Computed values

compound, symmetry, method, result
KAgHgBr5, C2/c, r2SCAN+rVV10, number of electrons in occupied 3p states per K atom 6.0; occupied K 3p band centre relative to E_F -12.53 eV; number of electrons in occupied 4d states per Ag atom 9.6; occupied Ag 4d band centre relative to E_F -3.44 eV; number of electrons in occupied 5d states per Hg atom 10; occupied Hg 5d band centre relative to E_F -6.14 eV
AgCrTeO6, Cc, r²SCAN, "number of electrons in occupied 4d states per Ag atom 9.4; silver 4d band centre (filled states only, valence band top at zero) -2.68 eV; number of electrons in occupied 3d states per Cr atom 3.9; chromium 3d band centre (filled states only, valence band top at zero) -2.94 eV; number of electrons in occupied 5s states per Te atom 0.7; tellurium 5s band centre (filled states only, valence band top at zero) -10.03 eV"